First-principles data

According to r²SCAN, an InZnNi₄Hf₂(10-10) slab in P-3m1, #164 (d_slab = 10.8 Å) has an E_vac − E_F of 3.90 eV.